monoclinic hafnium dioxide (space group P2_1/c, No. 14), Pb dopant on a Hf site, charge -1, spin 1/2, about C1 symmetry, nucleus: O with 2 Hf at 2.02 to 2.04 Å and 1 Pb at 2.29 Å, 2.29 Å from the atom with the most spin by DD-PBE0 on HSE06 geometries (remark: this charge is never the stable one) => isotropic hyperfine interaction with the oxygen-17 nucleus -22.9 MHz, ¹⁷O dipolar hyperfine coupling T (A∥ = a_iso + 2T) -10.2 MHz, nuclear quadrupole coupling constant of ¹⁷O 1.24 MHz, local spin population from Voronoi analysis 0.062 electrons
gaseous LaO, name: lanthanum monoxide by binary-encounter-Bethe (BEB) theory on G0W0 levels//ωB97X-D3(BJ) (remark: not checked against measurements) => σ_ion (total, electron impact, 50 eV) 9.01 Å², σ_ion (total, electron impact, 70 eV) 8.98 Å², σ_ion (total, electron impact, 100 eV) 8.42 Å², σ_ion (total, electron impact, 200 eV) 6.45 Å², σ_ion (total, electron impact, 500 eV) 3.72 Å², σ_ion (total, electron impact, 1000 eV) 2.24 Å²
complex of one oxygen vacancy and 2 hydrogen atoms near the interface of HfO2 on GaN(0001), 0.8 Å into amorphous HfO2 from interface 1 (Ga face, (0001), of GaN) by HISS (remark: one site in one model; includes a wider rearrangement of the stack; a lower structure may be missing; the passivant doesn't stay bonded at the defect; not checked against measurements) => energy released on binding 2 free H atoms, EF = E_VBM of GaN 9.01 eV
amorphous multicomponent oxide with In, Ga and Zn cations in a mole ratio of 1:4:1, Ga atom (neighbours O at 1.86, 1.87, 1.90, 2.00 and 2.00 Å; nearest metal Zn at 3.09 Å; 4.56 Å from the defect) at an O vacancy holding one H (charge 0; as H on metal; the missing O was bonded to 2 Ga; nearest metals Ga at 1.7 Å, Ga at 2.1 Å, Ga at 2.7 Å, Zn at 2.8 Å and Zn at 3.1 Å) by HSE06 on r²SCAN geometries (remark: a learned potential made the glass; it may ionize in a larger cell; this form is never the stable one in HSE06) => local s spin magnetization inside the PAW sphere 0.002 electrons, p component of the local spin magnetization in the PAW sphere 0.001 electrons, d spin density integrated over the atom's PAW sphere 0.000 electrons
gas-phase MoO2(CH3)Cl + Al(CH3)3 ligand-exchange product complex before dissociation into MoO2(CH3)2 and Al(CH3)2Cl, singlet state by ωB97X-D3(BJ) => molar entropy at 298 K and 1 bar referenced to the isolated reactants -192.0 J/(mol K), O–Al bond length (additional bond between the reactants) 1.86 Å, O-Al Mayer bond order (extra bond between the reactants) 0.63, net Hirshfeld charge on the first reactant moiety 0.02 e
gas-phase reaction ZrH2Cl2 + H2 → ZrH3Cl + HCl by collision-limit rate theory on ωB97M-V//ωB97X-D3(BJ) (remark: this method missed its lab check on rates; no saddle was found, and the real rate may be far lower) => log10 per-collision reaction probability (upper bound, 100 °C, high-pressure limit) -28.1, log10 per-collision reaction probability (upper bound, 200 °C, high-pressure limit) -22.1, log10 per-collision reaction probability (upper bound, 300 °C, high-pressure limit) -18.2, log10 per-collision reaction probability (upper bound, 400 °C, high-pressure limit) -15.4
α-quartz silicon(IV) oxide (space group P3_221, No. 154), C-Hf pair (C_Si–Hf_Si), charge +1, spin 1/2, about C1 symmetry, nucleus: O with 1 C at 1.30 Å and 1 Si at 1.69 Å, 2.74 Å from the atom with the most spin by PBEsol on HSE06 geometries => isotropic hyperfine interaction with the oxygen-17 nucleus -9.11 MHz, ¹⁷O dipolar hyperfine coupling T (A∥ = a_iso + 2T) -2.69 MHz, nuclear quadrupole coupling constant of ¹⁷O -8.39 MHz, local spin population from Voronoi analysis 0.016 electrons
interstitial Sc atom in sp²-bonded a-BN, defect charge +2, EF at mid-gap, mean over cells (lowest-energy site in each) by DD-PBE0 on r²SCAN geometries (remark: not checked against measurements; the glass is a bond-switching model; charge or spin leaves the guest in some cells; the guest binds to a flaw of the glass in some cells; the glass settled further in some cells) => E_sol (ref. free Sc atom) -6.05 eV